Simulation summary

We ran r2SCAN on the (01-18) rhombohedral NbW3 surface [R-3m, no. 166] and found that its WF is 4.7 eV.

We ran r2SCAN on the (0 1 0) orthorhombic Ru7IrO16 surface [Immm, no. 71] and found that its WF is 5.7 eV.

We ran r2SCAN on the (01-12) surface of Pd2In2Ga [P-3m1] and found that its WF is 4.7 eV.

When the (30-1) surface of Y4ZrRuRhN [C2] is calculated with PBEsol, the WF is 3.2 eV.

When the (210) surface of Ti5Ge2N8 [Cmmm] is calculated with r2SCAN, the WF is 3.5 eV.

When the (1 1 2) orthorhombic LiMg2SbP surface [Cmcm, no. 63] is calculated with LDA, the WF is 4.1 eV.

We ran r2SCAN on the (10-17) rhombohedral AgTe3 surface [R-3m, no. 166] and found that its WF is 4.7 eV.

When the (0 0 1) monoclinic Nb2V2C3 surface [C2/m, no. 12] is calculated with r2SCAN, the WF is 3.8 eV.

When the (110) surface of LaPtAl3 [I4mm] is calculated with r2SCAN, the WF is 3.8 eV.

We ran r2SCAN on the (1 1 1) cubic Li3Pd surface [Fm-3m, no. 225] and found that its WF is 2.9 eV.

When the (3 1 1) cubic TiMo2Ge surface [Fm-3m, no. 225] is calculated with PBEsol, the WF is 4.0 eV.

When the (0 2 1) orthorhombic TaW2B surface [Cmcm, no. 63] is calculated with r2SCAN, the WF is 4.6 eV.

When the (11-20) surface of HfTi2Nb4 [R-3m] is calculated with r2SCAN, the WF is 4.3 eV.

We ran r2SCAN on the (01-15) rhombohedral YScZr2N4 surface [R-3m, no. 166] and found that its WF is 2.4 eV.

When the (114) surface of Nb3W [Cmme] is calculated with r2SCAN, the WF is 4.6 eV.

We ran r²SCAN+rVV10 on the (0 1 1) orthorhombic Bi2Sb surface [Pmma, no. 51] and found that its WF is 4.2 eV.

When the (2 0 1) monoclinic GeSi5As4 surface [C2/m, no. 12] is calculated with r2SCAN, the WF is 5.1 eV.

We ran r2SCAN on the (1 0 3) α-thorium disilicide surface and found that its WF is 4.0 eV.

When the (001) surface of Ge2Si5As5 [P2/m] is calculated with r2SCAN, the WF is 5.1 eV.

When the (2 1 1) orthorhombic HfW2N4 surface [Pnnm, no. 58] is calculated with r2SCAN, the WF is 4.2 eV.

When the (10-13) hexagonal LuHfB4 surface [P6/mmm, no. 191] is calculated with r2SCAN, the WF is 3.3 eV.

When the (1 1 1) tetragonal Cu2MnGe surface [I4/mmm, no. 139] is calculated with r2SCAN, the WF is 4.4 eV.

We ran r2SCAN on the (2 1 3) tetragonal SmNi2B2C surface [I4/mmm, no. 139] (non-spin-polarized) and found that its WF is 3.5 eV.

When the (1 0 2) tetragonal FeCo2Si6 surface [I4/mmm, no. 139] is calculated with r2SCAN, the WF is 5.1 eV.

We ran r2SCAN on the (0 1 0) orthorhombic Ag3Au3In surface [Ama2, no. 40] and found that its WF is 4.5 eV.

When the (0001) rhombohedral SrCu2Be surface [R-3m, no. 166] is calculated with r2SCAN, the WF is 2.5 eV.

When the (01-12) rhombohedral Co7Pt6 surface [R-3m, no. 166] is calculated with r2SCAN, the WF is 5.0 eV.

When the (02-21) trigonal Pt2BeGa2 surface [P-3m1, no. 164] is calculated with PBEsol, the WF is 4.5 eV.

We ran r2SCAN on the (1 0 0) orthorhombic Cu2GeTe2S surface [Imm2, no. 44] and found that its WF is 5.2 eV.

When the (10-10) hexagonal InSnBi surface [P6_3/mmc, no. 194] is calculated with r²SCAN+rVV10, the WF is 4.0 eV.

When the (01-13) trigonal K2F surface [P-3m1, no. 164] is calculated with r2SCAN, the WF is 2.4 eV.

When the (1 1 1) tetragonal Pd5GaAs surface [P4/mmm, no. 123] is calculated with r2SCAN, the WF is 4.8 eV.